Computed values

* ScF$_{3}$(100) slab at its fivefold-coordinated site, ligand transfer F* + AlCl(CH3)2 → Cl* + AlF(CH3)2, which hands Cl to a top Sc atom (originally bonded to 5 F; already with 2 Cl in place of as many F), surface unit cell of 1.62 nm²: r2SCAN+rVV10 (remark: other bonds change too) QTAIM charge of the reacting Sc atom in the transition state 2.21 e, QTAIM charge of the reacting F atom in the transition state -0.85 e, QTAIM charge of the reacting Al atom in the transition state 2.44 e, QTAIM charge of the reacting Cl atom in the transition state -0.74 e